Computed values

When a wurtzite-type Al0.75Sc0.25N(0001) capacitor with Si-terminated CoSi2(111) electrodes at zero bias (8 cation planes thick, ordered alloy with zigzag chains of the rarer cation, fluorite-type CoSi2 strained to fit the film, abrupt single-domain model) is calculated with RPBE on r2SCAN+rVV10 geometries (remark: not checked against measurements; an electrode reconstructed), the electric field in the film perpendicular to the interfaces (positive in the polarisation direction) is 2.6 MV/cm. When a polar o-phase (Pca21) Hf0.5Zr0.5O2 (111) layer between two grounded Pt (111) contacts (6 cation layers thick, ordered alloy, fcc Pt strained to match the film, abrupt interfaces, single domain, polarization relative to cubic fluorite) is calculated with RPBE on r2SCAN+rVV10 geometries (remark: not checked against measurements; an electrode reconstructed), the electric field in the film perpendicular to the interfaces (positive in the polarisation direction) is 0.1 MV/cm. When the Mo/o-Hf0.5Zr0.5O2/Mo stack in short circuit ((001)-oriented Pca2_1 film, (110)-oriented metal) (8 cation planes thick, ordered alloy, bcc Mo strained to fit the film, abrupt single-domain model, polarization counted from cubic fluorite, with W in place of all the outermost cations and 1 O added for each outermost cation at its top interface, polarized toward the top interface) is calculated with r2SCAN+rVV10 (remark: not checked against measurements), the electric field in the film perpendicular to the interfaces (positive in the polarisation direction) is -1.5 MV/cm. We ran RPBE on r2SCAN+rVV10 geometries on an orthorhombic (Pca2_1) HfO2(001) ferroelectric capacitor with Mo-terminated MoN(0001) electrodes at zero bias (single-domain slab with 8 cation planes, MoN in the NiAs structure strained to fit it, atomically abrupt interfaces, polarization measured from the cubic fluorite structure) (remark: not checked against measurements; the electrode is strained by up to 5.7%) and found that its electric field in the film perpendicular to the interfaces (positive in the polarisation direction) is 2.4 MV/cm. We ran RPBE on r2SCAN+rVV10 geometries on a shorted capacitor of polar (Pca21) HfO2 (111) between Si-ended CoSi2(111) electrodes (6 cation planes thick, fluorite-type CoSi2 strained to fit the film, abrupt single-domain model, polarization counted from cubic fluorite) (remark: not checked against measurements; the electrode is strained by up to 5.3%) and found that its electric field in the film perpendicular to the interfaces (positive in the polarisation direction) is 1.9 MV/cm. When a polar o-phase (Pca21) ZrO2 (111) layer between two grounded Ir (111) contacts (single-domain film of 6 cation layers, sharp interfaces, fcc Ir electrodes strained to the film lattice, P relative to cubic fluorite) is calculated with RPBE on r2SCAN+rVV10 geometries (remark: not checked against measurements), the electric field in the film perpendicular to the interfaces (positive in the polarisation direction) is 1.2 MV/cm. We ran RPBE on r2SCAN+rVV10 geometries on a shorted capacitor of polar (Pca21) Hf0.5Zr0.5O2 (001) on Ti-ended TiN(111) and under W(110) (8 cation planes thick, ordered alloy, rock-salt TiN and bcc W strained to fit the film, abrupt single-domain model, polarization counted from cubic fluorite, polarized away from the top interface) (remark: not checked against measurements; the film became distorted at an interface) and found that its electric field in the film perpendicular to the interfaces (positive in the polarisation direction) is -4.4 MV/cm. We ran PBEsol on r2SCAN+rVV10 geometries on a shorted capacitor of polar (Pca21) ZrO2 (111) between Al(111) electrodes (6 cation planes thick, fcc Al strained to fit the film, abrupt single-domain model, polarization counted from cubic fluorite) (remark: not checked against measurements) and found that its electric field in the film perpendicular to the interfaces (positive in the polarisation direction) is 0.7 MV/cm.